## MgZnO2 (space group R3m)
PBEsol results
c33: 223.6 GPa
c44: 36.23 GPa
Poisson's ratio νH in the Hill approximation: 0.355
vL (polycrystal): 6.678 km/s
isotropic aggregate VS: 3.169 km/s
Debye temperature derived from elastic moduli: 465.5 K